DFT results

r2SCAN predicts that Co21Ga2B6 (space group Fm-3m, No. 225) has a misfit strain for the best simple symmetry-preserving match to MgAl2O4(001) of 10 %.